{"formula": "Lu2RuTl", "sg": "P4/mmm", "xc": "isotropic Eliashberg theory in PBEsol", "isotropic Eliashberg Tc [K]": 0.0}
{"formula": "tetragonal RaOs2B2", "sg": "I4/mmm, tetragonal", "xc": "r2SCAN+rVV10", "formation energy from the elements [eV atom⁻¹]": -0.15}
{"formula": "tetragonal TcOsAl2", "sg": "P4/mmm, tetragonal", "xc": "r2SCAN", "mass density [g/cc]": 10.30, "E_hull (compound itself excluded from the hull) [meV/atom]": 23, "energy of cohesion [eV atom⁻¹]": 5.90, "density of states at the Fermi energy [per eV per atom]": 0.41}
{"formula": "tetragonal LiSr2Mg7P2", "sg": "P4/nmm, tetragonal", "xc": "r2SCAN", "average volume per atom [Å³/atom]": 22.7}
{"formula": "trigonal NaMgCoH6", "sg": "P3m1, trigonal", "xc": "r2SCAN", "magnetization M [μ_B/atom]": 0.00}
{"formula": "triclinic Na4Sn4(C2O4)3F6", "sg": "P-1, triclinic", "xc": "r2SCAN", "theoretical Kane energy at the minimum direct band gap [eV]": 0.00}
{"formula": "rhombohedral Na3MoO3F3", "sg": "R3, rhombohedral", "xc": "r2SCAN", "average lattice thermal conductivity κL at 300 K without isotope scattering (Boltzmann transport equation, r2SCAN) [W/(m·K)]": 2.11, "four-phonon contribution to the total scattering rate of heat-carrying phonons at 300 K (BTE, r2SCAN) [%]": 12}
{"formula": "tetragonal PbLu2O2", "sg": "I4/mmm, tetragonal", "xc": "r2SCAN+rVV10, from the optical spectrum", "intraband plasma frequency [eV]": 5.27}